TiSi2 (titanium disilicide) [Fddd, No. 70], vacancy-assisted Fe migration, occupying the Ti lattice site, associated with a missing Ti atom, lattice constants in the order c > b > a; r²SCAN; Q_Bader(Fe), lowest-energy state: 0.04 e; local magnetic moment on Fe in the most stable configuration: 1.67 μB; relaxation volume Ω_rel of the lowest-energy state: -11.2 Å³; minimum Fe-Si distance in the ground state: 2.46 Å; minimum Fe-Ti distance in the ground state: 3.18 Å
RuAl (ruthenium monoaluminide) [Pm-3m, No. 221], Fe substituting for Al at the (112) antiphase boundary, 1/2[11-1] translation, with the structure then moved off ideal parallel to the fault plane; r²SCAN; QTAIM charge of Fe in the site adjacent to the fault plane: 0.15 e; nearest-neighbour distance of Fe at the site closest to the fault plane: 2.517 Å; QTAIM charge of Fe at a site remote from the fault: 0.54 e; shortest interatomic distance to Fe at a site far from the fault: 2.559 Å; V_rel (far from the fault): -1.0 Å³